First-principles data

crystal	case	theory	remark	result
clean TiN(100) versus NH2/NH-terminated amorphous Si3N4 (4.3 and 4.3 nm⁻², respectively)	initial uptake of bis(cyclopentadienyl)ruthenium after the inhibitor ethanol (100 Pa; a layer with a one-molecule gap in each cell wherever it stays), gas-phase precursor at a pressure of 10 Pa	transition-state theory on rev-vdW-DF2//r2SCAN+rVV10 (no better than guessing on published processes)	this method missed its lab check on sticking probabilities; first steps on ideal surfaces, not a film's selectivity; one patch of a glass that a learned potential made; the limits are for a further step that takes 1 s or no time; the slab has a lower form; this approach missed its lab check on selectivity; uptake on Si3N4 is rough; uptake on TiN(100) may be too low	lower limit of log10(uptake rate on TiN(100) / uptake rate on Si3N4) at 150 °C -13.0; lower limit of log10(uptake rate on TiN(100) / uptake rate on Si3N4) at 250 °C -12.7; lower limit of log10(uptake rate on TiN(100) / uptake rate on Si3N4) at 350 °C -12.5; upper limit of the base-10 logarithm of the uptake rate on TiN(100) relative to Si3N4 at 150 °C -1.1; upper limit of the base-10 logarithm of the uptake rate on TiN(100) relative to Si3N4 at 250 °C -0.7; upper limit of the base-10 logarithm of the uptake rate on TiN(100) relative to Si3N4 at 350 °C -0.5
α-quartz SiO2(0001) with 9.7 geminal silanols per nm²	ordered monolayer of the aminosilane C16H21NSi (O-H* + R-SiMe2(NMe2) → O-SiMe2R* + HNMe2, R = biphenyl-4-yl), 3.25 molecules per nm², 2 per cell	rev-vdW-DF2	this kind of calculation missed its lab check	monolayer thickness (top atom of the uncoated surface to top atom of the molecules, excluding H) 9.1 Å